Task: estimate the HSE06@PBE result for an ultrathin sheet of Ge3 O9 Sb2 (P6₃/m, hexagonal) (1 layer).
Answer: electron affinity χ 1.74 eV

Task: estimate the rev-vdW-DF2 result for an ultrathin sheet of ordered WS₁.₅Se₀.₅ (Pmn2₁, orthorhombic) (1 layer) (remark: doubtful).
Answer: electron affinity χ 3.71 eV

Q: What does SCAN give for a (001) thin film of Al1 O4 Ta1 (about 10 Å thick, with Te for the outermost O)?
A: The electron affinity χ is 4.33 eV.

Task: estimate the DFT-PBE result for the (010) surface of SnGeO4 (Cmmm) (6.6 Å film).
Answer: electron affinity χ 6.40 eV

Q: What does DFT-r2SCAN give for the (100) C1 Ge1 Sn2 surface (Pmn2₁, orthorhombic) (3.9 Å film)?
A: The electron affinity χ is 3.81 eV.

Q: What does r2SCAN+rVV10 give for an ultrathin sheet of Al1 Ga2 N3 (Fmm2, orthorhombic) (1 layer)?
A: The electron affinity χ is 2.49 eV.

Q: What does DFT (LDA) give for an ultrathin sheet of Al1 Cl1 O1 (Pmmn, orthorhombic) (3 layers)?
A: The electron affinity χ is 2.06 eV.

Q: What does PBE0@PBE give for an ultrathin sheet of tetradymite-type Bi₂Se₂Te (1 layer)?
A: The electron affinity χ is 4.26 eV.

Q: What does PW91 give for the (010) Ca1 P4 Sr1 Zn4 surface (C2/m, monoclinic) (4.0 Å film)?
A: The electron affinity χ is 2.22 eV.

Task: estimate the DFT (LDA) result for an ultrathin sheet of ordered GeS₀.₂₅Se₀.₇₅ (Pmc2₁, orthorhombic) (1 layer).
Answer: electron affinity χ 3.55 eV

Q: What does r2SCAN+D4 give for the (112̄0) ordered InP₀.₅As₀.₅ surface (R3m, rhombohedral) (10.6 Å film)?
A: The electron affinity χ is 4.03 eV.

Q: What does SCAN give for an ultrathin sheet of Bi1 Sb3 Te6?
A: The electron affinity χ is 4.31 eV.